Relaxed structures from a DFT study of the Al vacancy at the As core of the 30° Shockley partial in AlAs (F-43m)

They can include metastable forms and reference structures, such as a clean host or a free molecule. Learned potentials proposed many of the starting structures, and made any amorphous part.

The defect in the dipole's cell (Al287As288, charge -1), relaxed in r2SCAN:
575
Lattice="21.4726 -19.6914 0.9582 20.3661 19.6914 -0.876 0 0 16.0645" pbc="T T T"
As 12.515 9.41 -0.38
Al 14.849 10.229 -0.255
Al 28.772 10.267 -0.308
As 17.223 6.144 -0.209
As 24.194 6.133 -0.176
Al 19.548 6.952 -0.175
Al 26.505 6.957 -0.23
As 19.514 9.407 -0.186
As 26.471 9.413 -0.231
Al 21.835 10.221 -0.179
As 14.873 12.693 -0.228
Al 17.207 13.511 -0.151
Al 24.142 13.493 -0.166
Al 24.265 3.676 -0.122
As 21.827 12.675 -0.139
As 24.143 15.94 -0.075
As 17.27 15.971 -0.06
Al 19.607 16.804 -0.035
Al 12.902 -2.887 0.219
Al 26.907 -2.869 0.218
Al 10.682 -6.127 0.431
As 10.619 -3.684 0.394
As 31.689 -3.603 0.369
Al 31.667 -6.09 0.472
As 8.392 -6.985 0.604
Al 6.072 -2.908 0.764
Al 34.044 -2.818 0.828
As 6.213 -0.464 0.918
Al 3.978 0.402 0.932
As 41.282 -0.424 1.069
Al 38.985 0.411 1.133
As 34.211 -0.372 1.228
As 4.286 2.851 1.204
Al 6.693 3.547 1.248
As 6.689 6.049 1.36
Al 34.546 3.763 1.476
As 34.582 6.215 1.51
Al 9.012 6.894 1.539
As 32.24 3.027 1.634
Al 11.344 10.255 1.605
As 11.452 2.827 1.681
As 13.714 6.14 1.708
Al 29.958 7.024 1.658
As 29.937 9.47 1.678
As 9.424 -0.515 1.842
Al 13.761 3.682 1.792
Al 27.729 3.686 1.827
As 20.711 6.129 1.84
As 27.668 6.147 1.77
Al 23.03 6.947 1.832
Al 16.043 6.956 1.787
As 16.023 9.416 1.765
As 22.994 9.402 1.825
Al 18.351 10.23 1.82
Al 25.31 10.223 1.787
As 25.296 12.674 1.826
As 30.082 -0.432 1.916
As 18.461 2.86 1.886
As 25.426 2.856 1.89
Al 20.781 3.672 1.899
As 18.36 12.69 1.86
Al 20.684 13.51 1.879
As 16.242 -0.408 2.038
As 23.256 -0.429 2.029
Al 11.603 0.394 2.042
Al 18.567 0.405 2.019
Al 25.563 0.398 1.999
As 20.727 15.969 1.972
Al 23.049 16.803 1.952
As 18.767 -16.815 2.21
Al 21.089 -15.995 2.171
As 21.15 -13.532 2.248
Al 21.135 -6.154 2.243
As 21.073 -3.696 2.168
Al 16.393 -2.864 2.176
Al 23.394 -2.885 2.174
Al 16.527 -12.68 2.307
Al 23.48 -12.725 2.254
As 23.495 -10.261 2.281
As 16.526 -10.223 2.327
Al 25.827 -9.457 2.323
Al 18.842 -9.419 2.282
As 18.816 -6.961 2.258
As 25.814 -6.991 2.292
Al 14.147 -6.126 2.325
As 14.081 -3.662 2.25
As 28.096 -3.7 2.266
Al 30.419 -2.835 2.304
Al 32.212 0.673 2.302
Al 11.875 -9.385 2.445
As 11.834 -6.923 2.448
Al 28.14 -6.16 2.362
Al 9.514 -2.853 2.435
As 30.501 -10.308 2.46
As 32.837 -6.954 2.511
Al 7.237 -6.189 2.633
Al 35.179 -6.159 2.728
As 7.247 -3.756 2.709
As 35.236 -3.697 2.817
Al 37.591 -2.882 2.914
Al 7.479 0.373 2.911
As 2.863 -0.424 2.967
Al 0.571 0.411 3.032
As 37.818 -0.426 3.118
Al 35.518 0.381 3.217
As 7.806 2.809 3.334
As 35.666 2.868 3.445
Al 33.428 7.026 3.534
Al 10.169 3.576 3.612
As 10.184 6.065 3.591
As 12.513 9.414 3.638
Al 31.147 3.832 3.675
As 31.104 6.266 3.662
Al 12.508 6.937 3.69
Al 28.779 10.252 3.706
As 14.953 2.858 3.827
As 28.893 2.86 3.823
As 17.217 6.135 3.809
As 24.196 6.131 3.837
Al 19.543 6.949 3.842
Al 26.507 6.959 3.783
As 19.516 9.407 3.83
As 26.472 9.413 3.784
Al 14.846 10.235 3.762
Al 21.838 10.226 3.837
As 14.864 12.701 3.791
Al 24.158 13.507 3.848
As 21.952 2.851 3.914
Al 17.279 3.677 3.877
Al 24.261 3.673 3.891
As 21.84 12.684 3.876
Al 17.198 13.514 3.869
As 24.197 15.967 3.933
As 19.772 -0.421 4.022
As 26.691 -0.429 4.039
Al 15.068 0.406 4.048
Al 22.08 0.395 4.017
Al 28.995 0.381 3.961
As 17.25 15.974 3.967
Al 19.582 16.806 3.989
As 12.747 -0.422 4.128
As 22.241 -16.816 4.171
Al 17.606 -15.989 4.232
Al 24.585 -16.005 4.169
As 17.582 -3.687 4.182
As 24.573 -3.71 4.205
Al 19.894 -2.877 4.16
Al 26.896 -2.878 4.241
As 17.669 -13.521 4.301
As 24.642 -13.541 4.263
Al 26.988 -12.759 4.312
Al 19.989 -12.709 4.263
As 27.007 -10.281 4.338
As 20 -10.245 4.288
Al 15.363 -9.407 4.342
Al 22.325 -9.438 4.284
As 15.331 -6.951 4.317
As 22.304 -6.976 4.26
Al 24.632 -6.17 4.285
Al 17.645 -6.145 4.262
Al 12.925 -2.871 4.28
As 13.053 -10.217 4.422
Al 29.335 -9.445 4.442
As 29.345 -6.963 4.393
As 31.704 -3.592 4.38
Al 10.677 -6.119 4.485
Al 31.672 -6.083 4.484
As 10.619 -3.645 4.495
As 8.392 -6.994 4.62
Al 6.153 -2.906 4.747
Al 34.082 -2.846 4.83
As 6.351 -0.445 4.93
Al 32.283 0.674 4.892
Al 4.051 0.407 4.982
As 41.22 -0.421 5.099
Al 38.925 0.416 5.168
As 4.258 2.867 5.231
As 34.422 -0.437 5.261
Al 6.607 3.678 5.301
As 6.664 6.14 5.396
Al 34.569 3.773 5.477
As 34.587 6.226 5.528
Al 9.006 6.93 5.559
Al 11.345 10.267 5.62
As 11.399 2.786 5.698
As 32.283 3.007 5.656
As 13.698 6.12 5.723
Al 29.952 7.021 5.689
As 29.936 9.462 5.701
Al 13.738 3.654 5.799
Al 27.719 3.685 5.815
As 27.662 6.145 5.783
Al 16.032 6.946 5.8
Al 23.033 6.946 5.846
As 16.019 9.408 5.778
As 22.994 9.401 5.84
Al 18.349 10.225 5.834
Al 25.309 10.215 5.803
As 25.291 12.667 5.843
As 18.472 2.861 5.896
As 25.418 2.853 5.902
Al 20.788 3.675 5.912
As 20.716 6.131 5.855
As 18.361 12.685 5.871
Al 20.686 13.508 5.891
As 16.327 -0.419 6.022
As 23.229 -0.435 6.048
As 30.277 -0.364 5.959
Al 18.622 0.406 6.018
Al 25.527 0.394 6.025
As 20.733 15.968 5.976
Al 23.054 16.804 5.954
As 18.752 -16.811 6.226
Al 21.077 -15.99 6.187
As 21.065 -3.698 6.185
Al 16.427 -2.875 6.189
Al 23.386 -2.89 6.192
Al 11.64 0.376 6.218
As 21.147 -13.527 6.264
Al 16.531 -12.673 6.323
Al 23.476 -12.715 6.272
As 23.497 -10.252 6.296
As 16.522 -10.215 6.348
Al 25.831 -9.451 6.338
Al 18.841 -9.417 6.3
As 18.809 -6.959 6.277
As 25.823 -6.982 6.307
Al 14.173 -6.161 6.339
Al 21.131 -6.156 6.261
As 14.13 -3.706 6.26
As 28.122 -3.678 6.278
Al 30.449 -2.797 6.316
Al 11.89 -9.439 6.447
As 11.873 -6.997 6.437
Al 28.151 -6.146 6.377
As 30.499 -10.282 6.48
As 32.834 -6.945 6.528
Al 9.527 -3.009 6.629
Al 7.235 -6.216 6.651
As 7.223 -3.775 6.742
Al 35.176 -6.154 6.754
As 35.221 -3.691 6.859
Al 37.573 -2.872 6.943
As 2.844 -0.421 6.958
Al 0.558 0.416 7.025
Al 7.344 0.429 7.017
As 37.77 -0.412 7.179
As 9.531 -0.603 7.251
Al 35.469 0.445 7.305
As 7.777 2.852 7.329
As 35.666 2.907 7.473
Al 10.16 3.605 7.622
As 10.177 6.085 7.605
Al 33.424 7.026 7.56
Al 31.124 3.768 7.669
As 31.113 6.219 7.673
Al 12.508 6.944 7.702
As 12.513 9.419 7.652
Al 28.771 10.241 7.723
As 14.977 2.863 7.828
As 28.858 2.884 7.83
As 17.224 6.143 7.821
Al 26.505 6.948 7.801
As 19.516 9.41 7.845
As 26.467 9.402 7.801
Al 14.849 10.232 7.776
As 14.873 12.696 7.804
Al 29.027 0.432 7.911
As 21.958 2.851 7.93
Al 17.296 3.689 7.883
Al 24.267 3.673 7.908
As 24.193 6.129 7.855
Al 19.549 6.953 7.856
Al 21.838 10.225 7.853
As 21.832 12.681 7.892
Al 17.206 13.513 7.882
Al 24.148 13.498 7.864
As 24.165 15.953 7.945
As 26.725 -0.42 8.025
Al 15.236 0.419 8.034
Al 22.078 0.394 8.046
As 17.266 15.973 7.973
Al 19.6 16.807 8.001
As 12.993 -0.462 8.112
As 19.771 -0.42 8.053
As 22.227 -16.813 8.188
Al 24.562 -15.994 8.2
As 17.581 -3.687 8.216
As 24.581 -3.707 8.218
Al 19.895 -2.877 8.184
Al 26.905 -2.871 8.249
Al 17.614 -15.981 8.257
As 17.673 -13.515 8.319
As 24.634 -13.532 8.284
Al 19.993 -12.706 8.284
As 20.005 -10.243 8.305
Al 22.33 -9.437 8.305
As 22.309 -6.975 8.276
Al 24.638 -6.17 8.303
Al 17.642 -6.146 8.288
Al 13.001 -2.925 8.289
Al 26.971 -12.73 8.359
As 27 -10.262 8.369
Al 15.356 -9.408 8.369
As 29.341 -6.96 8.414
As 15.325 -6.95 8.358
As 31.689 -3.599 8.401
As 13.039 -10.207 8.467
Al 29.333 -9.439 8.468
Al 10.739 -6.296 8.498
Al 31.668 -6.084 8.504
As 10.767 -3.889 8.502
As 8.4 -7.014 8.634
Al 6.103 -2.911 8.767
Al 34.043 -2.814 8.86
As 6.154 -0.444 8.944
Al 3.914 0.425 9.022
As 41.275 -0.422 9.122
Al 38.979 0.414 9.174
As 34.211 -0.368 9.259
As 4.244 2.873 9.252
Al 6.609 3.659 9.339
As 6.663 6.123 9.425
Al 34.547 3.763 9.512
As 34.583 6.216 9.55
Al 9.005 6.917 9.588
Al 11.345 10.262 9.639
As 11.456 2.832 9.674
As 32.24 3.028 9.669
As 13.716 6.145 9.731
Al 29.958 7.022 9.694
As 29.938 9.468 9.717
As 9.595 -0.617 9.789
Al 13.778 3.689 9.796
As 27.668 6.147 9.804
Al 16.048 6.96 9.815
As 16.024 9.419 9.796
Al 25.312 10.222 9.818
As 30.08 -0.43 9.95
As 18.478 2.864 9.908
As 25.427 2.855 9.922
Al 20.793 3.679 9.926
Al 27.73 3.685 9.86
As 20.718 6.135 9.87
Al 23.035 6.95 9.863
As 22.997 9.405 9.856
Al 18.353 10.233 9.852
As 18.362 12.692 9.89
As 25.299 12.674 9.853
Al 20.687 13.511 9.911
Al 11.775 0.42 10.023
Al 25.564 0.397 10.031
As 20.733 15.969 9.997
Al 23.056 16.802 9.98
As 16.334 -0.413 10.084
As 23.258 -0.429 10.061
Al 18.632 0.411 10.059
As 18.763 -16.812 10.247
Al 21.085 -15.991 10.217
As 21.076 -3.696 10.202
Al 16.428 -2.87 10.229
Al 23.397 -2.886 10.207
As 21.149 -13.529 10.286
Al 16.528 -12.68 10.342
Al 23.478 -12.723 10.303
As 23.495 -10.259 10.32
Al 18.844 -9.42 10.317
As 18.817 -6.962 10.293
As 25.813 -6.992 10.332
Al 21.137 -6.155 10.277
As 14.119 -3.678 10.335
As 28.095 -3.698 10.3
Al 30.417 -2.834 10.338
Al 32.211 0.674 10.335
As 16.526 -10.223 10.364
Al 25.828 -9.459 10.375
Al 28.139 -6.159 10.399
Al 14.16 -6.143 10.38
Al 9.571 -3.01 10.444
As 30.499 -10.291 10.502
Al 11.884 -9.409 10.51
As 32.837 -6.949 10.544
As 11.855 -6.955 10.555
Al 7.241 -6.198 10.654
As 7.256 -3.76 10.719
Al 35.18 -6.157 10.76
As 35.234 -3.695 10.849
Al 37.589 -2.882 10.948
Al 7.496 0.345 10.86
As 2.865 -0.431 11.049
Al 0.574 0.41 11.088
As 37.813 -0.427 11.156
Al 35.514 0.38 11.252
As 7.838 2.773 11.319
As 35.665 2.865 11.48
Al 10.191 3.565 11.618
As 10.196 6.055 11.627
Al 33.429 7.024 11.579
Al 31.146 3.833 11.71
As 31.104 6.268 11.699
Al 12.518 6.937 11.718
As 12.514 9.413 11.669
Al 28.783 10.276 11.739
As 14.989 2.886 11.836
As 17.229 6.148 11.837
Al 26.511 6.968 11.816
As 26.478 9.425 11.817
Al 14.848 10.235 11.793
As 14.865 12.701 11.822
As 21.958 2.856 11.946
As 28.892 2.861 11.857
Al 17.314 3.695 11.899
Al 24.265 3.679 11.923
As 24.2 6.137 11.87
Al 19.554 6.957 11.873
As 19.52 9.414 11.861
Al 21.842 10.23 11.869
As 21.844 12.687 11.906
Al 17.2 13.513 11.901
Al 24.163 13.51 11.879
As 24.208 15.965 11.95
Al 28.994 0.382 11.994
As 17.254 15.973 11.998
Al 19.588 16.802 12.02
As 12.878 -0.393 12.119
As 19.795 -0.418 12.075
As 26.69 -0.427 12.074
Al 22.097 0.399 12.059
Al 15.191 0.453 12.067
As 22.241 -16.817 12.216
Al 24.587 -16.013 12.245
As 17.6 -3.69 12.233
As 24.574 -3.708 12.24
Al 19.91 -2.875 12.201
Al 17.604 -15.99 12.269
As 17.669 -13.523 12.336
As 24.642 -13.548 12.315
Al 19.988 -12.709 12.301
As 20.001 -10.245 12.323
Al 22.325 -9.437 12.323
As 22.305 -6.975 12.295
Al 24.632 -6.168 12.323
Al 17.654 -6.148 12.303
Al 12.897 -2.879 12.329
Al 26.896 -2.876 12.275
Al 26.99 -12.776 12.409
As 27.008 -10.293 12.398
Al 15.368 -9.41 12.384
As 15.341 -6.955 12.37
As 29.344 -6.964 12.43
As 31.702 -3.594 12.413
As 13.058 -10.221 12.485
Al 29.333 -9.446 12.489
Al 31.671 -6.085 12.519
Al 10.659 -6.035 12.548
As 10.562 -3.528 12.614
As 8.391 -6.964 12.658
Al 6.164 -2.887 12.774
Al 34.08 -2.848 12.863
Al 32.28 0.673 12.924
As 6.538 -0.466 12.987
Al 4.193 0.36 13.018
As 41.214 -0.426 13.139
Al 38.922 0.414 13.205
As 34.418 -0.439 13.295
As 4.315 2.827 13.268
Al 6.71 3.506 13.405
Al 34.568 3.768 13.512
As 6.7 6.019 13.454
As 34.591 6.219 13.566
Al 9.01 6.897 13.606
As 11.487 2.799 13.725
As 32.282 3.005 13.689
Al 29.952 7.036 13.722
As 29.934 9.48 13.735
Al 11.344 10.255 13.655
Al 13.815 3.669 13.829
Al 27.72 3.692 13.849
As 13.709 6.129 13.751
As 27.664 6.154 13.817
Al 16.044 6.953 13.832
As 16.022 9.413 13.81
Al 25.31 10.224 13.836
As 18.475 2.866 13.93
As 25.419 2.858 13.936
Al 20.793 3.678 13.945
As 20.718 6.134 13.887
Al 23.035 6.949 13.879
As 22.996 9.403 13.873
Al 18.352 10.228 13.867
As 18.363 12.686 13.903
As 25.291 12.673 13.877
Al 20.689 13.507 13.922
As 30.276 -0.365 13.992
As 11.46 0.285 14.038
As 20.742 15.965 14.004
Al 23.069 16.794 13.98
As 16.328 -0.412 14.075
As 23.233 -0.429 14.091
Al 18.629 0.413 14.064
Al 25.531 0.399 14.062
Al 21.078 -15.994 14.229
As 21.073 -3.696 14.225
Al 16.419 -2.872 14.224
Al 23.391 -2.885 14.228
As 18.752 -16.813 14.262
As 21.145 -13.53 14.301
Al 23.475 -12.72 14.316
As 23.496 -10.255 14.333
Al 18.844 -9.418 14.336
As 18.816 -6.96 14.315
As 25.822 -6.983 14.344
Al 21.135 -6.155 14.297
As 14.115 -3.686 14.303
As 28.121 -3.678 14.312
Al 30.448 -2.798 14.35
Al 16.532 -12.676 14.358
As 16.528 -10.22 14.385
Al 25.83 -9.452 14.384
Al 14.163 -6.143 14.376
Al 28.15 -6.146 14.412
As 30.5 -10.308 14.514
Al 11.878 -9.396 14.488
As 11.851 -6.94 14.487
As 32.833 -6.954 14.561
Al 7.228 -6.179 14.691
Al 9.323 -2.499 14.682
Al 35.175 -6.158 14.787
As 7.195 -3.754 14.79
As 35.222 -3.695 14.891
Al 37.575 -2.876 14.974
As 2.881 -0.437 14.955
Al 0.592 0.409 15.041
As 37.765 -0.416 15.211
Al 7.987 -0.149 15.249
Al 35.466 0.441 15.338
As 7.94 2.529 15.38
As 35.666 2.902 15.507
As 10.202 6.039 15.627
Al 33.422 7.031 15.588
Al 10.183 3.544 15.69
Al 31.124 3.77 15.7
As 31.113 6.223 15.702
Al 12.516 6.932 15.739
Al 29.029 0.434 15.945
As 14.976 2.878 15.878
As 28.858 2.886 15.862
Al 17.299 3.69 15.922
Al 15.149 0.434 16.037
As 21.954 2.854 15.967
As 12.844 -0.39 16.075
As 19.759 -0.418 16.1
As 26.728 -0.417 16.06
Al 22.07 0.397 16.085
As 22.25 -16.82 16.216
Al 24.598 -16.02 16.224
As 17.576 -3.683 16.246
Al 19.891 -2.875 16.217
Al 17.612 -15.984 16.29
As 24.647 -13.552 16.311
Al 19.99 -12.707 16.316
As 20.005 -10.244 16.338
Al 22.328 -9.435 16.336
As 22.31 -6.973 16.31
Al 24.637 -6.164 16.334
Al 17.64 -6.143 16.318
As 24.583 -3.703 16.252
As 17.672 -13.519 16.353
Al 26.995 -12.773 16.383
As 27.007 -10.293 16.396
Al 15.356 -9.405 16.398
As 29.341 -6.97 16.444
As 15.325 -6.947 16.383
As 13.038 -10.2 16.487
Al 29.333 -9.451 16.497
